Within DFT (r2SCAN), Zn3BeS4 (space group #160) (temperature: 600, carriers: electrons, doping: 19) is found to have a best-to-worst-axis S²σ ratio at 600 K from AMSET, at the electron concentration that maximizes the best-axis S²σ of 1.1, a maximum figure of merit zT under electron doping at 600 K using an assumed lattice thermal conductivity of 0.32, a conduction-band deformation potential of 6.8 eV and a high-frequency dielectric constant ε_∞ used in the AMSET calculation of 5.3.
Within AMSET without the carriers' screening of phonons (r2SCAN's bands fitted to HSE06's, with spin-orbit coupling), ReTeSe (space group #216) is found to have a best-to-worst-axis S²σ ratio at 600 K from AMSET, at the electron concentration that maximizes the best-axis S²σ of 1.0, an n-type PF_max at 600 K (AMSET, best axis) of 38.3 μW/(cm K²), a σ (AMSET, n_e = 10¹⁹ cm⁻³, T = 600 K) of 67 S/cm and a μ_e (n = 10¹⁹ cm⁻³, 600 K, AMSET) of 18 cm²/(V s).
Within DFT (r2SCAN), Cu2SiS3 (space group #36) (temperature: 600, carriers: electrons, doping: 19) is found to have a best-to-worst-axis S²σ ratio at 600 K from AMSET, at the electron concentration that maximizes the best-axis S²σ of 2.1, a maximum figure of merit zT under electron doping at 600 K using an assumed lattice thermal conductivity of 0.79, a conduction-band deformation potential of 3.2 eV, a high-frequency dielectric constant ε_∞ used in the AMSET calculation of 7.8, a static dielectric constant ε_s (AMSET input) of 9.6 and an effective polar optical phonon energy of 50 meV.
Within DFT (r2SCAN), YNiSb (space group F-43m) (temperature: 600, carriers: electrons, doping: 19) is found to have a best-to-worst-axis S²σ ratio at 600 K from AMSET, at the electron concentration that maximizes the best-axis S²σ of 1.0, a maximum figure of merit zT under electron doping at 600 K using an assumed lattice thermal conductivity of 2.41, a conduction-band deformation potential of 1.0 eV and a high-frequency dielectric constant ε_∞ used in the AMSET calculation of 16.6.